monoclinic Y3ScGa2Se6 (space group Cm) by PBEsol -> longitudinal wave velocity of the polycrystalline aggregate 4.168 km/s, speed of sound (shear waves, polycrystal) 2.368 km/s, θ_D^el 275.2 K